Ba$_3$MgPtO$_6$ (R-3c), at a temperature of 300 K by DFT (r2SCAN) -> 50% quantile of the κ$_L$-weighted phonon frequency distribution for a 100 nm grain size 72 cm-1, 90% quantile of the κ$_L$-weighted phonon frequency distribution for a 100 nm grain size 177 cm-1
SiSe$_2$ (P2$_1$/c), at a temperature of 600 K by r2SCAN+rVV10 -> 50% quantile of the κ$_L$-weighted phonon frequency distribution for a 100 nm grain size 40 cm-1, 90% quantile of the κ$_L$-weighted phonon frequency distribution for a 100 nm grain size 163 cm-1
CuIrF$_6$ (P-1), at a temperature of 600 K by DFT (r2SCAN) -> 50% quantile of the κ$_L$-weighted phonon frequency distribution for a 100 nm grain size 63 cm-1, 90% quantile of the κ$_L$-weighted phonon frequency distribution for a 100 nm grain size 202 cm-1
Sr$_3$Ga$_4$O$_9$ (P-1), at a temperature of 600 K by DFT (r2SCAN) -> 50% quantile of the κ$_L$-weighted phonon frequency distribution for a 100 nm grain size 46 cm-1, 90% quantile of the κ$_L$-weighted phonon frequency distribution for a 100 nm grain size 208 cm-1